Simulation summary

Ga on Ti's site in amorphous Ti35Al15N50, mean over sites by RPBE on r2SCAN geometries (remark: not checked against measurements; a learned potential made the glass) → E$_{sub}$ with μ_Ga and μ_Ti set to the bulk elements 2.74 eV
bare Ta(110) slab, intact adsorbed SiMe3Cl, coverage 0.81 per nm² by r2SCAN on r2SCAN+rVV10 geometries (remark: at best metastable, as a reacted form is lower) → work function after adsorption 3.33 eV
wurtzite GaN (P6$_{3}$mc, hexagonal), cadmium–vacancy defect pair ($\mathrm{Cd_{Ga}}$–$\mathrm{V_{Ga}}$), net spin 0 μB at charge 0 and 1 μB at charge -1, in a metastable form at charge -1 by DFT-r2SCAN (remark: the same atoms are lower as another defect) → ΔQ (0/-1) 2.90 amu^½ Å, ΔR$_{max}$ between charge states 0 and -1 0.20 Å
c-BN, zinc incorporated on the boron sublattice, charge 0, spin 1/2, about C3v symmetry, nucleus: B with 4 N at 1.53 to 1.57 Å, 1.53 Å from the atom with the most spin, mean of 3 alike by DFT-HSE06 (remark: in a test radical the isotropic part was over 25% off the all-electron value) → smallest-magnitude principal value of the ¹¹B hyperfine tensor -12.8 MHz, intermediate-magnitude principal value of the ¹¹B hyperfine tensor -16.5 MHz, largest-magnitude principal value of the ¹¹B hyperfine tensor -18.4 MHz, core spin-polarisation contribution to the ¹¹B Fermi contact term 1.18 MHz
IrSi (Pnma, orthorhombic), brittle cleavage parallel to the (001) crystallographic plane, MnP-type structure, axes b < a < c, cut between atomic planes 0.79 Å apart, with Si outermost on both sides by DFT-r2SCAN → broken-bond density 33.3 per nm², longitudinal elastic constant normal to the plane 409 GPa
bare Ir(111) slab, surface Ir atom (bonded to 9 Ir, and to Cl of the adsorbate; level with the adsorbate-free surface's top heavy atom; one of 6 alike) beside the adsorbed product of the step WCl4* → WCl3* + Cl* (earlier: WCl5 dissociates at its bond to Cl), coverage 0.98 per nm² by RPBE ΔSCF on r2SCAN+rVV10 geometries (remark: its lab check passed, but had no case like this; the product may have lower forms) → Ir 4f7/2 binding energy (referenced to the Fermi level, calibrated to one measured line) 60.47 eV, Ir 4f7/2 binding energy shift relative to the substrate peak -0.34 eV
4H-SiC, oxygen–titanium defect pair ($\mathrm{O_{C}}$–$\mathrm{Ti_{Si}}$), 4H polytype, charge +2, on the C site with 4 Si at 1.88 to 1.90 Å and the Si site with 4 C at 1.88 to 1.89 Å by DFT-r2SCAN → average Bader charge of 3 Si atoms 2.4 Å from the defect center 2.76 e, net Bader charge of one carbon atom located 2.5 Å from the centre of the defect -2.46 e, average Bader charge of 2 C atoms 2.6 Å from the defect center -2.44 e, net Bader charge of one carbon atom located 2.9 Å from the centre of the defect -2.71 e, average Bader charge of 2 C atoms 3.1 Å from the defect center -2.72 e, average Bader charge of 2 C atoms 3.2 Å from the defect center -2.73 e
reconstructed bare β-Si$_{3}$N$_{4}$(0001), one impact of a neutral 5 eV Cl atom, incident along the normal, aimed at a point 0.1 Å from the highest Si atom, on a line that passes 0.10 Å from Si 0.6 Å below the top and 1.66 Å from N at the top, slab at 0 K, depths below the host's highest atom, negative above it by r2SCAN molecular dynamics (remark: one trajectory, not a mean) → nearest-neighbor distance d$_{NN}$ of the projectile at 1.3 fs 3.59 Å, nearest-neighbor distance d$_{NN}$ of the projectile at 13 fs 3.05 Å, nearest-neighbor distance d$_{NN}$ of the projectile at 24.4 fs 2.48 Å, nearest-neighbor distance d$_{NN}$ of the projectile at 36 fs 1.79 Å, nearest-neighbor distance d$_{NN}$ of the projectile at 40.4 fs 1.66 Å, nearest-neighbor distance d$_{NN}$ of the projectile at 76.9 fs 2.38 Å